Computed values

- ordered In0.6Ga0.4P0.2As0.8 in No. 160: PBE (remark: without LO-TO splitting) highest-frequency Γ mode without LO–TO splitting 307 1/cm
- L12 NbZn3 in Pm-3m: PW91 average DOS within approximately ±0.2 eV of the Fermi level 0.354 states/eV per atom, average vF 5.400 10⁵ m/s